Calculated properties

adsorbate-free Ir(111), surface Ir atom (bonded to H and 9 Ir; 0.1 Å above the adsorbate-free surface's top heavy atom) beside adsorbed atomic H, θ = 0.98 nm⁻² | r2SCAN on r2SCAN+rVV10 geometries | Q_Bader of Ir (ground state): -0.04 e | Ir Bader charge (core-hole state, incl. hole charge): -0.22 e